One H2O molecule in vitreous SiO2 (at one cell's limiting aperture, a ring window of 8 Si and 8 O atoms, centered 2.16 Å from the closest atom of the undeformed glass, nearest contact H–O 2.00 Å) was studied in transition-state theory on r²SCAN+rVV10 (remark: this method missed its lab check on average over such films; a learned potential made the glass; uncertain by an order of magnitude or more; a real film may be far more permeable), where its log10 of the permeability in mol/(m s Pa) (that cell's, dilute gas, 200 °C) equals -17.4, its log10 of the permeability in mol/(m s Pa) (that cell's, dilute gas, 400 °C) equals -16.7 and its log10 of the permeability in mol/(m s Pa) (that cell's, dilute gas, 900 °C) equals -15.8.